Computed values

- YPtPdIn (space group F-43m), (110) surface, 9.5 Å film: r2SCAN surface energy γ 1.1 J/m2
- titanium chromium nitride Ti₃Cr₂N₅ (space group #71), (001) surface, t_film = 7.3 Å: r2SCAN work function 3.3 eV